Simulation summary

crystal	space group	method	computed energy band gap [eV]
PdSnSb	F-43m	N12	0.00